DFT results

We ran r2SCAN meta-GGA on La$_{8}$NiIr$_{3}$Au$_{4}$ (space group R$\bar{3}$m, no. 166) and found that its wavelength of the reflectance dip is 500 nm and its reflectance at the dip is 37 %. When Ca$_{2}$ZnSnO$_{5}$ (space group Cmc2$_{1}$, no. 36) is calculated with r²SCAN shifted to the HSE06 gap, the refractive index along the a axis at 589 nm is 1.94, the refractive index along the b axis at 589 nm is 1.94 and the index of refraction along c at a wavelength of 589 nm is 1.91.